Calculated properties

| Compound | Case | Theory | Remark | O 1s binding energy shift without final-state effects, relative to the O average in the defect-free film [eV] | Defect-induced initial-state shift in the O 1s binding energy of the same atom [eV] |
|---|---|---|---|---|---|
| amorphous InGaZnO4 of low density (5.53 g/cm³) | O atom (bonded to 3 In and 1 Zn; 3.71 Å from the defect) at interstitial H (charge -1; as H on metal; nearest metals In at 1.8 Å, In at 2.1 Å, Zn at 2.9 Å, In at 3.4 Å and In at 3.5 Å) | r²SCAN | not checked against measurements; a learned potential made the glass; usually not the lowest form at this charge; without the cell's charged background, about 0.2 eV higher per unit of positive charge; with the core hole its sign may differ | -0.45 | -0.09 |